Simulation summary

When the reaction Si-H* + Hf(NMe2)4 → Si-Hf(NMe2)3* + HNMe2 (ligand exchange on a hydrogen-ended surface) on Si<sub>0.5</sub>Ge<sub>0.5</sub>(100)(2×1)-H with all dimer atoms singly H-terminated (surface supercell of 1.22 nm²) is calculated with transition-state theory on rev-vdW-DF2//r2SCAN+rVV10 (remark: not checked against measurements; a lower path may exist; one random arrangement of the alloy), the log10 of the rate constant of crossing the barrier in s⁻¹ (from the adsorbed state, 100 °C) is 6.5, the log10 of the rate constant of crossing the barrier in s⁻¹ (from the adsorbed state, 200 °C) is 7.9, the log10 of the rate constant of crossing the barrier in s⁻¹ (from the adsorbed state, 300 °C) is 8.8 and the log10 of the rate constant of crossing the barrier in s⁻¹ (from the adsorbed state, 400 °C) is 9.4.
We ran B2GP-PLYP-D3(BJ)//ωB97X-D3(BJ) on the gas-phase dissociation AlH2(OiPr) → AlH(OiPr) + H (remark: not checked against measurements) and found that its bond dissociation energy at 0 K is 3.51 eV.
We ran HSE06 on potassium adatom on a free-standing trigonal-prismatic (2H) MoTe<sub>2</sub> monolayer (remark: the spin is unsure; may be a broken-symmetry spin state; such sites, shapes and spins missed their lab check) and found that its net spin moment (charge -1) is 0.0 μB.
We ran B2GP-PLYP-D3(BJ)//ωB97X-D3(BJ) on the gas-phase dissociative electron attachment e⁻ + SiMe(OH)3 → SiMe(OH)2 + OH⁻ (remark: not checked against measurements) and found that its thermochemical threshold energy at 0 K is 4.02 eV.
We ran r2SCAN on (110) cleavage of hafnium mononitride (HfN) (Fm-3m, No. 225) (interlayer spacing 1.60 Å at the cut, mixed Hf/N termination on both faces) (remark: r2SCAN probably overstates the clean faces' magnetism) and found that its largest atomic magnetic moment (at a rigid opening of 1.9 Å) is 0.29 μB, its largest atomic magnetic moment (at a rigid opening of 2.6 Å) is 0.40 μB, its largest atomic magnetic moment (at a rigid opening of 3.6 Å) is 0.48 μB and its largest atomic magnetic moment (rigidly separated, far apart) is 0.52 μB.
We ran HSE06 on r2SCAN+rVV10 geometries on polar orthorhombic (Pca21) HfO<sub>2</sub> with La on 6.25% of the cation sites and compensating vacancies on 1.56% of the O sites (unstressed, a single quasi-random Hf<sub>30</sub>La<sub>2</sub>O<sub>63</sub> supercell, uniform P reversal in which polar and spacer layers trade places) (remark: another path to the same state is lower) and found that its calculated band gap (at the transition state) is 5.20 eV.
We ran r2SCAN+rVV10 on trisilylamine adsorbed on bare TiN(111), ending in Ti (1.08 intact molecules per nm²) (remark: may include a change of the slab's magnetic state; the slab's magnetism is unchecked; the slab's magnetism is probably much exaggerated; at best metastable, as a reacted form is lower in r2SCAN+rVV10) and found that its net Bader charge on the adsorbate is -3.07 e, its work function change on adsorption is -0.02 eV and its magnitude of the adsorbate's Hirshfeld spin moment is 0.10 μB.
We ran ωB97X-D3(BJ) on CoCl<sub>2</sub> + AlH<sub>3</sub> → CoHCl + AlH<sub>2</sub>Cl (gas-phase ligand exchange) and found that its Co-H distance (new bond in the first product) is 1.57 Å, its Co-H Mayer bond order (new bond in the first product) is 0.96, its Hirshfeld charge on the Co in the first product is 0.47 e, its Al-Cl distance (new bond in the second product) is 2.10 Å, its Al-Cl Mayer bond order (new bond in the second product) is 1.18 and its Hirshfeld charge on the Al in the second product is 0.52 e.